Computed values

Calculations on SiHCl3 adsorbed on OH-terminated amorphous InGaZnO4 (6.9 OH nm⁻²) (coverage 0.86 per nm², intact) with r2SCAN+rVV10 (remark: one small patch, and a learned potential made the glass; the surface is metastable, as it has a lower form; at best metastable, as a reacted form is lower in r2SCAN+rVV10; a bond of the surface opens) yield a Bader charge on the adsorbate (net, positive for electron loss) of 0.09 e and a VL shift upon adsorption of 0.60 eV.
With rev-vdW-DF2, we obtain for SiOCH3 on Si-terminated TaSi2(10-12) a Bader charge on the adsorbate (net) of -0.18 e, an adsorbate-induced work function change, one adsorbate per 1.53 nm² of -0.25 eV and a highest adsorbate normal-mode frequency (harmonic approximation) of 3028 cm⁻¹.
Calculations on C2H2 on hydroxylated monoclinic ZrO2(-111) with 4.5 bridging OH per nm² (coverage 0.75 per nm², intact) with r2SCAN+rVV10 (remark: a bond of the surface opens; some Bader basins are ill defined) yield a Bader charge on the adsorbate (net, positive for electron loss) of -0.05 e.
Calculations on ZrCl4 at the H-terminated 4H-SiC(0001) surface, one H atom per topmost Si (coverage 1.02 per nm², intact) with r2SCAN+rVV10 yield a Bader charge on the adsorbate (net, positive for electron loss) of -0.01 e and a VL shift upon adsorption of 0.05 eV.
With r2SCAN+rVV10, we obtain for acetylacetone (enol) adsorbed on bare monoclinic HfO2(001) (coverage 0.95 per nm², intact) (remark: the surface is metastable, as it has a lower form; at best metastable, as a reacted form is lower in r2SCAN+rVV10; a bond of the surface opens) a Bader charge on the adsorbate (net, positive for electron loss) of -0.09 e and a VL shift upon adsorption of -0.56 eV.
With rev-vdW-DF2, we obtain for an adsorbed chlorine atom on Si-terminated TiSi2(111) (C54 phase) in the presence of 13.2 preadsorbed Si atoms per nm² (1.36 nm² cell) (remark: the surface itself rearranges; an adsorbed state may be short-lived; the search may have missed a lower arrangement of the layer) a Bader charge on the adsorbate (net) of -0.74 e, an adsorption-induced work function change of -0.12 eV and a highest adsorbate normal-mode frequency (harmonic approximation) of 320 cm⁻¹.
With rev-vdW-DF2, we obtain for Ru(Me-amd)2 adsorbed on Ru(10-15) (Me-amd: N,N'-dimethylacetamidinate) a Bader charge on the adsorbate (net) of -0.68 e, an adsorbate-induced work function change, one adsorbate per 1.69 nm² of -1.26 eV and a highest adsorbate normal-mode frequency (harmonic approximation) of 3065 cm⁻¹.
With r2SCAN+rVV10, we obtain for SF4 adsorbed on Ir(111), with a quarter layer of O in fcc hollows (2×2) (coverage 0.98 per nm², intact) (remark: at best metastable, as a reacted form is lower in r2SCAN+rVV10) a Bader charge on the adsorbate (net, positive for electron loss) of -0.09 e and a work function change upon adsorption of -0.05 eV.
With rev-vdW-DF2, we obtain for N2H4(ads) on NH-precovered Rh(211) with a NH areal density of 9.4 × 10^14 cm⁻² (1.07 nm² cell) a Bader charge on the adsorbate (net) of 0.13 e, an adsorption-induced work function change of -0.49 eV and a highest adsorbate normal-mode frequency (harmonic approximation) of 3378 cm⁻¹.
Calculations on SiH(NMe2)3 adsorbed on a free monolayer of MoS2 (coverage 0.72 per nm², intact) with r2SCAN+rVV10 yield a Bader charge on the adsorbate (net, positive for electron loss) of 0.02 e and a VL shift upon adsorption of -0.33 eV.
Calculations on tBuNH2 adsorbed on bare anatase TiO2(101) (coverage 0.86 per nm², intact) with r2SCAN+rVV10 yield a Bader charge on the adsorbate (net, positive for electron loss) of 0.12 e and a VL shift upon adsorption of -0.81 eV.
With r2SCAN+rVV10, we obtain for SiH4 adsorbed on fluorinated β-Ga2O3(010), with 2.9 terminal F and 8.7 bridging F per nm² (coverage 0.73 per nm², intact) (remark: the surface is metastable, as it has a lower form) a Bader charge on the adsorbate (net, positive for electron loss) of 0.15 e and a VL shift upon adsorption of -0.52 eV.
With rev-vdW-DF2, we obtain for SiF on Si-terminated CoSi2(111) a Bader charge on the adsorbate (net) of 0.16 e, an adsorbate-induced work function change, one adsorbate per 1.12 nm² of 0.11 eV and a highest adsorbate normal-mode frequency (harmonic approximation) of 824 cm⁻¹.
With r2SCAN+rVV10, we obtain for GaEt3 adsorbed on bare Ti(0001) (coverage 0.84 per nm², intact) (remark: the slab's magnetism is unchecked; the slab's magnetism is probably much exaggerated; at best metastable, as a reacted form is lower in r2SCAN+rVV10; some Bader basins are ill defined) a Bader charge on the adsorbate (net, positive for electron loss) of -1.23 e.
With r2SCAN+rVV10, we obtain for Hf(OMe)4 adsorbed on TiN(111), with a full layer of O in the places of the next N (coverage 1.08 per nm², intact) (remark: an idealized termination; at best metastable, as a reacted form is lower in r2SCAN+rVV10; a bond of the surface opens) a Bader charge on the adsorbate (net, positive for electron loss) of 0.23 e and a work function change upon adsorption of -1.51 eV.
Calculations on HCO on Al-terminated gamma-TiAl(110) with rev-vdW-DF2 (remark: some starts fell apart, so it may be short-lived) yield a Bader charge on the adsorbate (net) of -1.97 e, an adsorbate-induced work function change, one adsorbate per 1.37 nm² of -0.14 eV and a highest adsorbate normal-mode frequency (harmonic approximation) of 2987 cm⁻¹.
With rev-vdW-DF2, we obtain for CN adsorbed on Si-terminated tetragonal MoSi2(112) a Bader charge on the adsorbate (net) of -0.86 e, an adsorbate-induced work function change, one adsorbate per 1.24 nm² of 0.83 eV and a highest adsorbate normal-mode frequency (harmonic approximation) of 2160 cm⁻¹.
Calculations on H adatom on the Mo(110) surface with an initial NH areal density of 7.1 nm⁻² (1.12 nm² cell) with rev-vdW-DF2 (remark: the layer has a lower arrangement that the search missed; the search may have missed a lower arrangement of the layer) yield a Bader charge on the adsorbate (net) of -0.44 e, an adsorption-induced work function change of -0.01 eV and a highest adsorbate normal-mode frequency (harmonic approximation) of 1181 cm⁻¹.
Calculations on HfNF* on Hf/N-terminated HfN(100) with rev-vdW-DF2 yield a Bader charge on the adsorbate (net) of -0.96 e, an adsorbate-induced work function change, one adsorbate per 1.03 nm² of 0.71 eV and a highest adsorbate normal-mode frequency (harmonic approximation) of 735 cm⁻¹.
With r2SCAN+rVV10, we obtain for MoOCl4 adsorbed on amorphous SiO2 (F: 4.1 nm⁻²) (coverage 0.69 per nm², intact) (remark: one small patch, and a learned potential made the glass; the surface is metastable, as it has a lower form; at best metastable, as a reacted form is lower in r2SCAN+rVV10) a Bader charge on the adsorbate (net, positive for electron loss) of 0.03 e and a VL shift upon adsorption of -0.02 eV.
Calculations on H2S on a suspended single layer of WS2 (coverage 0.72 per nm², intact) with r2SCAN+rVV10 yield a Bader charge on the adsorbate (net, positive for electron loss) of 0.00 e and a VL shift upon adsorption of -0.06 eV.
With r2SCAN+rVV10, we obtain for TiCl4 on GaN(10-10) with every top Ga capped by one OH and every top N capped by one H (coverage 1.01 per nm², intact) a Bader charge on the adsorbate (net, positive for electron loss) of -0.15 e and a VL shift upon adsorption of 1.15 eV.
Calculations on WCp2H2 adsorbed on hydroxylated α-Al2O3(0001), with 15.3 bridging OH per nm² (coverage 0.73 per nm², intact) with r2SCAN+rVV10 yield a Bader charge on the adsorbate (net, positive for electron loss) of 0.04 e and a VL shift upon adsorption of -0.21 eV.
Calculations on CHNH* on the Si-terminated RhSi(011) surface (MnP structure type, axes b < a < c) with rev-vdW-DF2 yield a Bader charge on the adsorbate (net) of -0.54 e, an adsorbate-induced work function change, one adsorbate per 1.58 nm² of -0.48 eV and a highest adsorbate normal-mode frequency (harmonic approximation) of 3380 cm⁻¹.
With r2SCAN+rVV10, we obtain for Ta(NMe2)5 adsorbed on bare W(110) (coverage 0.88 per nm², intact) (remark: partly dissociated, with a bond stretched by over 18%; at best metastable, as a reacted form is lower in r2SCAN+rVV10) a Bader charge on the adsorbate (net, positive for electron loss) of -0.89 e and a work function change upon adsorption of -1.89 eV.
With r2SCAN+rVV10, we obtain for EtOH adsorbed on bare Si0.5Ge0.5(100), with buckled dimers (p(2×2)) (coverage 0.82 per nm², intact) (remark: one random arrangement of the alloy) a Bader charge on the adsorbate (net, positive for electron loss) of -0.06 e and a VL shift upon adsorption of -0.74 eV.
With rev-vdW-DF2, we obtain for CHCC(ads) on Cu(111) a Bader charge on the adsorbate (net) of -0.93 e, an adsorbate-induced work function change, one adsorbate per 0.9 nm² of -0.10 eV and a highest adsorbate normal-mode frequency (harmonic approximation) of 3060 cm⁻¹.
With r2SCAN+rVV10, we obtain for GaEt3 adsorbed on hydroxylated hexagonal La2O3(0001), with 10.0 OH per nm² (coverage 0.83 per nm², intact) (remark: one of several forms of this termination; the surface is metastable, as it has a lower form) a Bader charge on the adsorbate (net, positive for electron loss) of -0.13 e and a VL shift upon adsorption of 0.71 eV.
Calculations on CHCHC(CHC)CHC adsorbed on Co(0001) with rev-vdW-DF2 yield a Bader charge on the adsorbate (net) of -1.55 e, an adsorbate-induced work function change, one adsorbate per 0.85 nm² of -0.68 eV and a highest adsorbate normal-mode frequency (harmonic approximation) of 3038 cm⁻¹.
Calculations on atomic O adsorbed on InP(100)-(2×2), ending in P dimers with one H each (coverage 0.72 per nm²) with r2SCAN+rVV10 (remark: a bond of the surface opens) yield a Bader charge on the adsorbate (net, positive for electron loss) of -1.48 e, a VL shift upon adsorption of 0.11 eV and a size of the Hirshfeld-partitioned spin moment on the adsorbed species of 0.00 μ_B.
With r2SCAN+rVV10, we obtain for EtSH adsorbed on Si(100)-(2×1), with one H on each dimer atom (coverage 0.85 per nm², intact) a Bader charge on the adsorbate (net, positive for electron loss) of 0.00 e and a VL shift upon adsorption of -0.34 eV.
Calculations on AlCl3 adsorbed on Al/Ni-terminated NiAl(110) precovered with 7.5 Cl per nm² (0.94 nm² cell) with rev-vdW-DF2 (remark: the layer rearranges into a higher form than its reference, and a lower one may exist; an adsorbed state may be short-lived) yield a Bader charge on the adsorbate (net) of -0.25 e, an adsorption-induced work function change of 1.13 eV and a highest adsorbate normal-mode frequency (harmonic approximation) of 473 cm⁻¹.